According to r2SCAN+rVV10, Zr₂MgN₃ [No. 164] has a bulk modulus B_0 of 213 GPa.
At the r2SCANh level, rutile (titanium(IV) oxide) shows a calculated E_g of 3.1 eV. Measurements on it find a band gap of 3.03 eV (rutile, bulk).
At the r2SCAN+rVV10 level, GaTlO₂ [No. 46] shows a mean atomic volume of 15 Å^3/atom.
According to r²SCAN, YGdH₂O₂ [No. 122] has a bulk modulus B_0 of 130 GPa.